DFT results

RPBE on r2SCAN+rVV10 geometries gives a ferroelectric Pca2_1 HfO2(001) film sandwiched between Mo(110) electrodes under short-circuit conditions (8 cation planes thick, bcc Mo strained to fit the film, abrupt single-domain model, polarization counted from cubic fluorite, with 1/2 H added for each outermost cation at its top interface, polarized away from the top interface) (remark: not checked against measurements; includes any change in the interface's reconstruction) a ΔE relative to the stoichiometric interface, H2 reference at 0 K, uncorrected of -0.25 eV per H added.
r2SCAN+rVV10 gives a shorted capacitor of polar (Pca21) Hf0.5Zr0.5O2 (111) between Ir(111) electrodes (6 cation planes thick, ordered alloy, fcc Ir strained to fit the film, abrupt single-domain model, polarization counted from cubic fluorite, with 1/2 H added for each outermost cation at its top interface, polarized toward the top interface) (remark: not checked against measurements; includes any change in the interface's reconstruction) a ΔE relative to the stoichiometric interface, H2 reference at 0 K, uncorrected of -0.42 eV per H added.